Calculations on a phosphorus interstitial in orthorhombic K2AuP [Cmcm] (in the growth that favours it most) with r²SCAN+rVV10 with HSE06 band edges yield an E_f(q = -1, EF = E_VBM) of 2.38 eV and an E_f(q = -2, EF = E_VBM) of 4.83 eV. Calculations on silicon incorporated on the boron sublattice in rhombohedral Sr7Hf(BO3)6 [R-3] with r²SCAN with HSE06 band edges yield a ZPL energy for hole capture by the -1 charge state of 4.15 eV, a Franck–Condon relaxation energy on hole trapping by the -1 charge state of 1.38 eV, a mean phonon energy ħω for hole capture at q = -1 of 78 meV, a lower-bound Huang-Rhys factor for capture of a hole by the defect with charge -1 of 17.6, a classical NMP hole-capture barrier (initial charge state -1) of 1.39 eV and a peak photon energy emitted if hole capture by the -1 charge state is radiative of 2.77 eV. With r²SCAN+rVV10 with HSE06 band edges, we obtain for interstitial Se in Cd3ZnSe4 [P-43m] a zero-phonon energy for electron capture at a centre of charge +1 of 1.34 eV, a reorganisation energy λ for electron capture by a centre of charge +1 of 0.24 eV, an average phonon energy for electron capture in charge state +1 of 22 meV, a lower bound on the Huang–Rhys factor S for electron capture in charge state +1 of 11.0, a configuration-coordinate crossing-point barrier for electron capture by the +1 charge state of 1.26 eV and a photoluminescence peak energy for radiative recombination of a conduction-band electron with the defect in charge state +1 of 1.10 eV. With r²SCAN+rVV10, we obtain for Zn5Te4Se [P3m1] a ΔEf of -0.6 eV per atom.